| Compound | System | Functional | Remark | Segregation energy from the ninth atomic layer to the third atomic layer (between the dimer rows) (negative if favourable) [eV] | Segregation energy from the ninth atomic layer to the fourth atomic layer (between the dimer rows) (negative if favourable) [eV] | Segregation energy from the ninth atomic layer to the sixth atomic layer (negative if favourable) [eV] |
|---|---|---|---|---|---|---|
| clean Si(001)-(2×1) surface, ε_xx = ε_yy = +3.0% | neutral Te atom on Si's site, 2.51 nm² slab cell | r2SCAN+rVV10 | this method missed its lab check; its electronic state is in doubt | -0.78 | -0.69 | -0.39 |